Calculated properties

GFN1-xTB (tight binding) run on ordered InAs₀.₅P₀.₅ (space group P4/nmm, No. 129) finished: atomic volume = 19.7 A^3/atom
r2SCAN meta-GGA run on Ag2 Ga2 La3 Ni1 Sn1 (space group Cm, No. 8) finished: atomic volume = 23.3 A^3/atom
DFT (PBEsol) run on TiW2Mo4Al (space group R3m), -1% uniaxial strain along [0001] finished: atomic volume = 15.2 A^3/atom
MACE-MPA-0+D3(BJ) (machine-learned potential) run on ordered Hg₀.₂Mg₀.₈Se₀.₄Te₀.₆ (space group R3m, No. 160), uniaxially strained by +1.6% along [11-20] finished: atomic volume = 30.8 A^3/atom
HSE06 hybrid DFT run on Al4 Co2 Cu1 (space group I4/mmm, No. 139) finished: atomic volume = 13.5 A^3/atom
PET-OMAD-S (machine-learned potential) run on Ge4 La2 Pt3 Rh1 (space group P-4m2, No. 115) finished: atomic volume = 18.8 A^3/atom
SG4 run on Pb5 Se6 Sn1 (space group P-3m1, No. 164), uniaxially strained by +1% along [0001] finished: atomic volume = 27.9 A^3/atom
r2SCAN meta-GGA run on N3 Nb4 (space group R-3m, No. 166) finished: atomic volume = 12.0 A^3/atom
DFT (PBEsol) run on Ga1 In1 Se3 Te1 Zn1 (space group P1, No. 1), uniaxially strained by -1.2% along [100] finished: atomic volume = 26.7 A^3/atom
r2SCAN meta-GGA run on C1 Mn2 Zn1 (space group R-3m, No. 166) finished: atomic volume = 11.3 A^3/atom
HISS run on Bi5 S4 Si1 (space group I4/m, No. 87) finished: atomic volume = 25.9 A^3/atom
DFT (PBEsol) run on Ba1 Ca5 O6 (space group C2/m, No. 12), (001) in-plane biaxial strain of -1.5% finished: atomic volume = 14.5 A^3/atom
DFT (PBEsol) run on C4 Mo2 Ta1 W1 (space group P3m1, No. 156) finished: atomic volume = 10.5 A^3/atom
r2SCAN meta-GGA run on Al1 C2 Zr5 (space group P-6m2, No. 187) finished: atomic volume = 18.1 A^3/atom
PBEsol+D3(BJ) run on Ca2 Cd1 I2 O2 (space group C2/m, No. 12) finished: atomic volume = 21.9 A^3/atom
DFT (PBEsol) run on Co3 Fe1 Sc2 (space group R-3m, No. 166), (0001) in-plane biaxial strain of +1.6% finished: atomic volume = 13.4 A^3/atom